Q: What does hybrid DFT (HSE06) give for YBiTe₃ in R3m?
A: The computed direct band gap is 1.32 eV and the bandgap calculated with spin–orbit coupling (SOC) is 0.00 eV.

Q: What does DFT (r2SCAN) give for the Alᵢ defect in HfZr₃N in Pmn2₁?
A: The Eb of one added Al atom is -1.94 eV, the single-Al insertion potential is -0.65 V, the ΔV_rel(Al_i) is 22.5 Å³ and the difference in total cell magnetic moment (with minus without one interstitial Al atom) is 0.00 Bohr magnetons.

Q: What does DFT (r2SCAN) give for Pb₂CdRuO₆ in C2/m?
A: The net magnetic moment μ is 0.2 μB per atom.

Task: estimate the DFT (r2SCAN) result for Ni₈Sn in I4/mmm.
Answer: net magnetic moment μ 0.5 μB per atom

Q: What does DFT (r2SCAN) give for hafnium disulfide in P3̄m1?
A: The formation energy is -1.8 eV per atom.

Q: What does DFT (r2SCAN) give for MnIn₃₁O₃₂ in I4mm?
A: The mass density is 5.91 g/cc, the decomposition energy (negative if stable) is 15 meV atom⁻¹ and the cohesive energy per atom is 4.18 eV per atom.

Task: estimate the r²SCAN+rVV10 result for PbDy₂Te₄ in Pnma.
Answer: compression modulus 41 GPa

Q: What does DFT (r2SCAN) give for a neutral Se vacancy in Ca2SiSe4 in Pnma (Se-rich)?
A: The formation enthalpy is 3.0 eV.

Q: What does DFT (r2SCAN) give for a neutral O vacancy in Sr2Hf3O8 in C2/m?
A: The vacancy-induced Δμ_tot is 0.00 Bohr magnetons.

Q: What does DFT (r2SCAN) give for a dilute Ta solute in V2C in P-3m1?
A: The ΔH_sol(Ta on V site) is -0.13 eV, the heat of solution of tantalum on the vanadium sublattice at the solubility limit is 0.36 eV, the change in supercell volume on replacing one vanadium atom with tantalum is 4.9 Å³ and the binding energy between a vacancy and substitutional tantalum on the vanadium site is 0.27 eV.

Q: What does a model fitted to full electron-phonon transport (PBEsol, on bands fitted to HSE06's) give for Mg₂ZnS₃ in Cc (carriers: electrons)?
A: The optimized power factor S²σ for electron doping (directional mean, model calibrated on full matrix elements) is 3.6 μW/(cm K²).

Q: What does a learned potential, harmonic, on a structure that the potential relaxed and DFT didn't give for Sc₂Si₃O₉ in P6₃/mcm?
A: The frequency of the softest zone-centre optic mode with a machine-learning interatomic potential (negative when imaginary) is 88 1/cm, the highest zone-centre mode wavenumber from an ML force field neglecting LO/TO splitting is 1139 1/cm, the minimum phonon frequency over cell-doubling q-points with a machine-learned interatomic potential (negative values denote imaginary frequencies) is 72 1/cm, the most negative phonon frequency (MLIP, 0 if no imaginary modes) is 0 1/cm, the highest phonon wavenumber calculated with a machine-learning force field is 1212 1/cm and the MLIP-predicted mean phonon wavenumber is 507 1/cm.

Q: What does DFT (r2SCAN) give for Sr2CuN2 in I4/mmm?
A: The compression modulus is 75 GPa.

Task: estimate the DFT (r2SCAN) result for BiTaO4 in Pnna.
Answer: formation energy -2.4 eV per atom

Task: estimate the DFT (r2SCAN) result for Sc₈CS₄ in R3̄m.
Answer: shear modulus μ 54 GPa and Young's modulus E 134 GPa

Q: What does G₀W₀@r²SCAN give for monoclinic aluminum niobate in C2/m?
A: The computed difference between the direct and fundamental G0W0 band gaps without excitonic effects is 0.22 eV.

Task: estimate the DFT (r2SCAN) result for a (110) slab of Ga₁₅SbTe₈Se₃₂ in I4̄.
Answer: γ_surf 0.2 J m⁻²

Q: What does the study of doping limits (r²SCAN, against HSE06's band edges) give for MgZn₂O₃ in Cmc2₁?
A: The p-type Fermi-level pinning energy above the valence-band maximum is 0.14 eV and the n-type doping limit below the conduction band minimum is -1.27 eV.

Q: What does DFT-PBEsol give for Fe₃CoAl₄ in P4/mmm (remark: the magnetic order is undecided)?
A: The maximum on-site magnetic moment is 0.74 Bohr magnetons, the saturation magnetization is 0.24 T, the absolute spin polarisation at the Fermi level is 70 % and the ferromagnetic stabilization energy relative to the lowest competing magnetic order is 2 meV per magnetic atom.

Q: What does the study of adsorption in BEEF-vdW (on RPBE's structures) give for a (131) slab of Ti₂TcSi₆ in C222?
A: The σ_BEEF-vdW(ΔE_ads(H)) is 0.06 eV, the σ_BEEF-vdW(ΔE_ads(S)) is 0.13 eV and the BEEF-vdW error estimate for the adsorption energy of hydrogen relative to that of sulfur is 0.12 eV.

Task: estimate the DFT (r2SCAN) result for the (310) surface of La4B2N5 in C2/m.
Answer: work function Φ 1.6 eV

Q: What does r²SCAN, against HSE06's band edges give for Al on Ti's site in Y2Ti3O9 in Pnma?
A: The donor energy level below the bottom of the conduction band is 3.06 eV, the acceptor ionization energy is 0.95 eV and the energy separation between the deepest defect level and the nearest band edge is 0.95 eV.

Q: What does DFT (r2SCAN) give for a (101̄7) slab of CrHf₄N₅ in R3̄m?
A: The γ_surf is 1.8 J m⁻².

Task: estimate the G₀W₀@r²SCAN (with r²SCAN's spin-orbit coupling added) result for Mg₃HgTe₄ in I4̄2m.
Answer: computed G0W0+SOC direct band gap 2.59 eV and lowest direct bandgap relative to the fundamental bandgap (one-shot GW with spin-orbit interaction) 0.00 eV